DFT-PBEsol predicts that the (100) surface of V2Sn in I4/mmm (4.8 Å film) has a surface energy of 2.20 J/m2.